Calculated properties

PET-OMat-S (machine-learned potential) gives an ultrathin sheet of Ti3Te2SSe3 (remark: doubtful: the cell and its end members may not have kept one structure) a mixing enthalpy ΔH_mix with respect to TiSSe and TiTeSe in the same 2D structure of 7.310 meV atom⁻¹.